Computed values

NaLiZnF4 (Cmcm, No. 63)
functional: r2SCAN shifted to the HSE06 gap
threshold energy for direct absorption of 1 per micrometer: 7.35 eV
calculated onset energy in excess of the band gap Eg: 0.03 eV
threshold energy for direct absorption of 10 per micrometer: 7.90 eV
α_direct at λ = 589 nm: 0.00 per μm
ideal solar cell efficiency η (thickness L = 0.5 μm, direct absorption): 0.0 %

Cs2ZnTe2 (Ibam)
functional: r2SCAN+rVV10 shifted to the HSE06 gap
threshold energy for direct absorption of 1 per micrometer: 3.20 eV
calculated onset energy in excess of the band gap Eg: 0.17 eV
threshold energy for direct absorption of 10 per micrometer: 3.48 eV
α_direct at λ = 589 nm: 0.00 per μm
ideal solar cell efficiency η (thickness L = 0.5 μm, direct absorption): 2.7 %

C6H5FN2O2 (P21/c)
functional: r2SCAN+rVV10 shifted to the HSE06 gap
threshold energy for direct absorption of 1 per micrometer: 3.59 eV
calculated onset energy in excess of the band gap Eg: 0.06 eV
threshold energy for direct absorption of 10 per micrometer: 3.80 eV
α_direct at λ = 589 nm: 0.00 per μm
ideal solar cell efficiency η (thickness L = 0.5 μm, direct absorption): 0.9 %

calcite-type YbBO3
functional: r2SCAN shifted to the HSE06 gap
threshold energy for direct absorption of 1 per micrometer: 4.53 eV
calculated onset energy in excess of the band gap Eg: 0.01 eV
threshold energy for direct absorption of 10 per micrometer: 4.69 eV
α_direct at λ = 589 nm: 0.00 per μm
ideal solar cell efficiency η (thickness L = 0.5 μm, direct absorption): 0.0 %